Computed values

Crystal	Theory	Yb spin moment [μB]	observed
B1 ytterbium arsenide	vdW-DF2	0.00	ordered moment = 0.82 μB (for Yb)